Computed values

CaSn2S3 (I4/mmm) by LDA (remark: doubtful: the gap is so narrow that the bands may be inverted) => reciprocal of the direction-averaged inverse hole effective mass 0.079 m_0